ScSbS$_{3}$ (space group Pnma) by HSE06, on the structure from r²SCAN+rVV10, of the electrons alone, at long wavelengths -> birefringence in HSE06 0.222, refractive index in HSE06 2.742
Zr2Se3S3 (space group Pm) by HSE06, on the structure from r²SCAN+rVV10, of the electrons alone, at long wavelengths -> birefringence in HSE06 0.652, refractive index in HSE06 2.718